{"formula": "reaction Si(CH3)(N(CH3)2)* → N(CH3)2* + SiCH3* on Mo(110)", "xc": "rev-vdW-DF2", "Si-N distance in the transition state (breaking bond) [Å]": 2.50, "magnitude of the transition state's imaginary frequency (rigid slab) [cm-1]": 109, "net Bader charge on the adsorbate in the transition state [e]": -0.48, "zero-point correction to the forward barrier [eV]": -0.04}